## (010) brannerite-type MnV2O6 surface, top layer MnV2O6, then MnV2O6
r2SCAN+U results
site-projected magnetic moment of the outermost Mn atoms: 4.14 μB

## (10-11) Ti2FeNiSb2 surface [R3m, No. 160], top layer Sb, then Ti and Ni, from the bulk band edges
HSE06 results
CBM depth below vacuum: 3.70 eV

## BaBi2O6 [P-31m, No. 162], vacant Bi site
r2SCAN with HSE06 band edges results
(+3/+2) CTL above the VBM: 0.99 eV
(+3/+2) CTL below the CBM: 1.83 eV
(+2/+1) CTL above the VBM: 1.60 eV
(+2/+1) CTL below the CBM: 1.22 eV
(+1/0) CTL above the VBM: 1.94 eV
(+1/0) CTL below the CBM: 0.88 eV

## PtGe2 [Pnnm, No. 58], neutral vacant Ge site, Ge-rich chemical potentials
r²SCAN results
energy of formation: 1.65 eV

## Ca2GeO4 [Pnma], N on O's site, site 4c at 0.41 0.25 0.26
r2SCAN with HSE06 band edges results
PL band width W(300 K) for hole capture by the -1 state: 0.64 eV

## RbBSe3 [P21/c], Br on Se's site, site 4e at 0.04 0.69 0.86, in the growth that favours it most
r2SCAN+rVV10 with HSE06 band edges results
ΔH_f (E_F = E_VBM + E_g/2): 1.50 eV

## SrZrF6 [Cmme, No. 67], O substitutional on F, Wyck. pos. 8m, x/a = 0, y/b = 0.08, z/c = 0.15
HSE06 results
(+3/+2) CTL above the VBM: 0.46 eV
(+3/+2) CTL below the CBM: 8.26 eV
(+2/+1) CTL above the VBM: 1.52 eV
(+2/+1) CTL below the CBM: 7.20 eV
(+1/0) CTL above the VBM: 2.10 eV
(+1/0) CTL below the CBM: 6.62 eV

## Hf13S24 [P-1], (110) surface, ending in Hf over 12 S
r²SCAN results
vacuum work function: 4.11 eV

## K2HfH6 [P-62m, No. 189], Na substitutional on K, at the chemical potentials of the host's decomposition phases
r2SCAN with HSE06 band edges results
remark: further charges may be stable
charge-state 0 formation energy (E_F at the VB maximum): 0.25 eV
charge-state -1 formation energy (E_F at the VB maximum): 5.34 eV

## (010) SnGeS3 surface [P2_1/c, No. 14], top layer S, then Sn
r2SCAN+rVV10 results
theoretical surface bandgap E_g: 1.64 eV

## (100) FeB-type NdPt surface, top layer Nd, then Pt
r²SCAN results
Nd surface-atom displacement along the outward normal, referenced to the slab center: -0.16 Å

## Na2HfSi2O7 [P-1, No. 2], Si on the Hf site
r2SCAN with HSE06 band edges results
remark: further charges may be stable
emission bandwidth at 300 K for electron capture by a center of charge +1: 0.93 eV